{"formula": "Al₂La₄O", "sg": "I4/mmm", "case": "strained +3.6% in shear between [110] and [001]", "xc": "HSE", "calculated band gap [eV]": 0.0}
{"formula": "Pb₃S₅Zn₂", "sg": "I4/mmm", "xc": "HSE", "energy of formation [eV per atom]": -0.5}
{"formula": "scandium(III) sulfide", "sg": "Fddd", "case": "uniaxial [001] strain of -0.8%", "lab value": "unstrained Sc2S3 (Fddd): band gap = 2.8 eV", "xc": "GGA-PBEsol", "calculated band gap [eV]": 0.8}
{"formula": "BiLu₅Se₄", "sg": "Immm", "xc": "PET-OMAD-S (machine-learned potential)", "volume [Å³ per atom]": 23}
{"formula": "As₃Ga₂In₄Sb₃", "sg": "P4̄m2", "xc": "SG4", "lowest optical phonon at the zone centre (negative if imaginary) [cm⁻¹]": 28.26}
{"formula": "Mo3Co2Ni", "sg": "P-6m2", "case": "on the lattice of Mo3Ru2Ni", "xc": "vdW-DF-C09", "net moment [μB per atom]": 0.2}
{"formula": "N₂ScY", "sg": "C2/m", "xc": "r²SCAN", "lattice constant a [Å]": 5.772, "lattice constant b [Å]": 10.02, "lattice constant c [Å]": 5.754, "density [g/cm³]": 5.130, "mean distance to the nearest neighbour [Å]": 2.302, "β of the conventional cell [°]": 109.1}
{"formula": "Mg3As2O8", "sg": "Cmce", "xc": "MS-PBEl", "mean electron mass [electron masses]": 0.40}
{"formula": "Ge₂S₃Te", "case": "2D form, under an in-plane biaxial strain of -0.8%", "xc": "WC", "density of states within about 0.2 eV of the Fermi level [states/eV per atom]": 0.249}
{"formula": "AgBaCuO₄Sr", "sg": "Pmmm", "case": "strained +3.6% in shear between [100] and [001]", "xc": "r²SCAN", "density of states within about 0.2 eV of the Fermi level [states/eV per atom]": 0.159, "energy relative to the unstrained cell [meV/atom]": 2.470, "shear stress [GPa]": 1.469}
{"formula": "AgAu₂FrK₂Sb₂", "sg": "C2/m", "xc": "HSE", "calculated smallest direct gap [eV]": 1.392, "median energy of the optical transitions [eV]": 3.614}
{"formula": "C₆H₈N₂O₂", "sg": "P2₁/c", "case": "(010) plane strained biaxially by -2%", "xc": "LDA", "calculated smallest direct gap [eV]": 2.312}